r2SCAN run on alpha-quartz SiO2 (P3221), S on O's site next to interstitial Na, charge -1, atom: S with 1 Si at 1.99 Å and 1 Na at 2.54 Å, part of the defect finished: S Bader charge q (ground state) = -1.41 e
r2SCAN with semicore states run on a-InGaZnO4 obtained at a quenching rate of 3 K ps⁻¹, Ga atom (bonded to 5 O at 1.89 to 2.02 Å), no defects, quench #8 (remark: such values missed their lab check; a learned potential made the glass) finished: ⁷¹Ga C_Q = 13.1 MHz